DFT results

## LaLuAl2O6 in I-42m
r²SCAN results
formation energy: -3.56 eV/atom